DFT results

Formula & Space group & Case & Method & Remark & Result \\
\hline
corundum (alumina) & - & pair made of a nitrogen-on-oxygen substitution and a nitrogen-on-oxygen substitution, charge +2, spin 1, about C1 symmetry, nucleus: Al with 5 O at 1.84 to 1.97 Å and 1 N at 2.05 Å, 2.05 Å from the atom with the most spin & HSE06 & - & aluminum-27 nuclear quadrupole coupling eQV_zz/h 4.36 MHz; asymmetry parameter η 0.42; Voronoi atomic spin population ρ 0.034 electrons; integrated s spin density inside the atomic PAW sphere 0.005 electrons; integrated p spin density inside the atomic PAW sphere 0.012 electrons; d-orbital spin population in the atom's PAW sphere 0.008 electrons \\
wurtzite aluminum nitride & P6$_3$mc, hexagonal & germanium-on-aluminum substitution, charge 0, spin 1/2, about Cs symmetry, nucleus: Al with 4 N at 1.86 to 1.90 Å, 3.17 Å from the atom with the most spin, mean of 2 alike & r²SCAN on HSE06 geometries & this charge is never the stable one & aluminum-27 nuclear quadrupole coupling eQV_zz/h 2.01 MHz; Voronoi atomic spin population ρ 0.009 electrons \\